Within r2SCAN+rVV10 shifted to the HSE06 gap, monoclinic Rb2B2S7 [#15] is found to have an onset of direct absorption at 1 per μm of 3.98 eV, a calculated onset above band gap of 0.15 eV, an onset of direct absorption at 10 per μm of 4.48 eV, a direct absorption at 589 nm of 0.00 per μm and an efficiency of an ideal solar cell 0.5 μm thick by direct absorption of 0.0 %.
Within r2SCAN shifted to the HSE06 gap, tetragonal TbBa2O3Cl [#129] (remark: 4f levels left out) is found to have an onset of direct absorption at 1 per μm of 5.57 eV, a calculated onset above band gap of 0.80 eV, an onset of direct absorption at 10 per μm of 6.08 eV, a direct absorption at 589 nm of 0.00 per μm and an efficiency of an ideal solar cell 0.5 μm thick by direct absorption of 0.0 %.
rhombohedral PtMgO3 [#161] was studied in r2SCAN shifted to the HSE06 gap, where its onset of direct absorption at 1 per μm equals 2.92 eV, its calculated onset above band gap equals 0.10 eV, its onset of direct absorption at 10 per μm equals 3.22 eV, its direct absorption at 589 nm equals 0.00 per μm and its efficiency of an ideal solar cell 0.5 μm thick by direct absorption equals 5.5 %.
triclinic YKGe2Br8 [#2] was studied in r2SCAN+rVV10 shifted to the HSE06 gap, where its onset of direct absorption at 1 per μm equals 3.80 eV, its calculated onset above band gap equals 0.00 eV, its onset of direct absorption at 10 per μm equals 3.98 eV, its direct absorption at 589 nm equals 0.00 per μm and its efficiency of an ideal solar cell 0.5 μm thick by direct absorption equals 0.2 %.